single sulfur solute atom on a substitutional site 1.2 Å below the (110) surface of copper, optimized geometry has S off its nominal site by BEEF-vdW on rescaled rev-vdW-DF2 geometries (remark: the same calculation in rev-vdW-DF2 missed its lab check on pure metals) → substitution energy (S taken from gaseous H2S minus H2, Cu returned to solid Cu) -0.97 eV, segregation energy (from the like site 3.7 Å deep, negative if this site is favored) -1.73 eV
B in place of one Ir atom 2.2 Å below the Ir(111) surface, B relaxes off the site by rev-vdW-DF2 (remark: this method missed its lab check on pure metals) → substitution energy (B taken from gaseous BH3 minus 3/2 H2, Ir returned to solid Ir) -0.01 eV, segregation energy (from the like site 4.4 Å deep, negative if this site is favored) -0.72 eV
single molybdenum solute atom on a substitutional site 2.3 Å below the (10-11) surface of ruthenium by BEEF-vdW on rescaled rev-vdW-DF2 geometries (remark: the same calculation in rev-vdW-DF2 missed its lab check on pure metals) → substitution energy (Mo taken from solid Mo, Ru returned to solid Ru) -0.52 eV, segregation energy (from the like site 4.4 Å deep, negative if this site is favored) -0.24 eV
substitutional Ge at the Si site 0.3 Å below the Ni/Si-terminated NiSi(111) surface, lattice constants ordered b < a < c by RPBE on rescaled rev-vdW-DF2 geometries (remark: the same calculation in rev-vdW-DF2 missed its lab check on pure metals) → substitution energy (Ge taken from solid Ge, Si returned to solid Si) -0.06 eV, segregation energy (from the like site 4.9 Å deep, negative if this site is favored) -0.55 eV
single sulfur solute atom on a substitutional site 4.6 Å below the (100) surface of molybdenum by r²SCAN+rVV10 on rescaled rev-vdW-DF2 geometries (remark: the same calculation in rev-vdW-DF2 missed its lab check on pure metals) → substitution energy (S taken from gaseous H2S minus H2, Mo returned to solid Mo) 1.91 eV
one sulfur atom incorporated on the titanium sublattice of C54-type TiSi<sub>2</sub> at 1.0 Å below the silicon-terminated (111) face, a < b < c setting, S relaxes off-site by RPBE on rescaled rev-vdW-DF2 geometries (remark: the same calculation in rev-vdW-DF2 missed its lab check on pure metals; the clean surface is partly reconstructed; metastable, as the impurity lies lower away from the site) → substitution energy (S taken from gaseous H2S minus H2, Ti returned to solid Ti) 1.67 eV, segregation energy (from the like site 4.7 Å deep, negative if this site is favored) -2.54 eV
substitutional B at the Al site 2.1 Å below the Al/Ni-terminated NiAl(110) surface by BEEF-vdW on rescaled rev-vdW-DF2 geometries (remark: the same calculation in rev-vdW-DF2 missed its lab check on pure metals) → substitution energy (B taken from gaseous BH3 minus 3/2 H2, Al returned to solid Al) 1.07 eV, segregation energy (from the like site 4.2 Å deep, negative if this site is favored) -0.24 eV
As in place of one Cu atom 1.0 Å below the Al-terminated θ-CuAl2(001) surface, As relaxes off the site by rev-vdW-DF2 (remark: this method missed its lab check on pure metals) → substitution energy (As taken from gaseous AsH3 minus 3/2 H2, Cu returned to solid Cu) -1.11 eV, segregation energy (from the like site 3.5 Å deep, negative if this site is favored) -1.65 eV
F in place of one Si atom in the top plane of the Si-terminated NiSi2(111) surface, F relaxes off the site by r²SCAN+rVV10 on rescaled rev-vdW-DF2 geometries (remark: the same calculation in rev-vdW-DF2 missed its lab check on pure metals) → substitution energy (F taken from gaseous HF minus ½ H2, Si returned to solid Si) 1.00 eV, segregation energy (from the like site 4.6 Å deep, negative if this site is favored) -0.88 eV
N in place of one Al atom 5.5 Å below the Al-terminated γ-TiAl(110) surface, indices of the four-atom cell, N relaxes off the site by RPBE on rescaled rev-vdW-DF2 geometries (remark: the same calculation in rev-vdW-DF2 missed its lab check on pure metals) → substitution energy (N taken from gaseous NH3 minus 3/2 H2, Al returned to solid Al) 1.19 eV
Ga in place of one Si atom in the top plane of the Si-terminated MnP-type RhSi(011) surface, axes b < a < c by RPBE on rescaled rev-vdW-DF2 geometries (remark: the same calculation in rev-vdW-DF2 missed its lab check on pure metals) → substitution energy (Ga taken from gaseous GaH3 minus 3/2 H2, Si returned to solid Si) -1.00 eV, segregation energy (from the like site 4.2 Å deep, negative if this site is favored) -0.59 eV
Ag_Si in IrSi(011) (Si termination, depth 1.5 Å), lattice constants ordered b < a < c by RPBE on rescaled rev-vdW-DF2 geometries (remark: the same calculation in rev-vdW-DF2 missed its lab check on pure metals; metastable, as the impurity lies lower away from the site) → substitution energy (Ag taken from solid Ag, Si returned to solid Si) 3.42 eV
S in place of one Si atom 1.9 Å below the Si-terminated TaSi2(10-12) surface by RPBE on rescaled rev-vdW-DF2 geometries (remark: the same calculation in rev-vdW-DF2 missed its lab check on pure metals) → substitution energy (S taken from gaseous H2S minus H2, Si returned to solid Si) 0.82 eV, segregation energy (from the like site 4.2 Å deep, negative if this site is favored) -0.42 eV
substitutional O at the Pt site 4.0 Å below the Si-terminated PtSi(011) surface, c > a > b cell setting, O does not stay on the site when relaxed by r²SCAN+rVV10 on rescaled rev-vdW-DF2 geometries (remark: the same calculation in rev-vdW-DF2 missed its lab check on pure metals) → substitution energy (O taken from gaseous H2O minus H2, Pt returned to solid Pt) 1.18 eV
Al-terminated RuAl(100) with one Al atom in the surface plane replaced by Hf by BEEF-vdW on rescaled rev-vdW-DF2 geometries (remark: the same calculation in rev-vdW-DF2 missed its lab check on pure metals) → substitution energy (Hf taken from solid Hf, Al returned to solid Al) -0.05 eV, segregation energy (from the like site 5.8 Å deep, negative if this site is favored) 0.33 eV
one Al-for-Si substitution 4.4 Å deep in tetragonal MoSi<sub>2</sub>(112) with Si termination by rev-vdW-DF2 (remark: this method missed its lab check on pure metals) → substitution energy (Al taken from solid Al, Si returned to solid Si) 0.17 eV